Calculated properties

* CaMg2Te3 [Cmcm]: r2SCAN meta-GGA (remark: doubtful: the cell and its end members may not have kept one structure) energy of mixing from MgTe and CaTe in the P63mc structure 72.97 meV/atom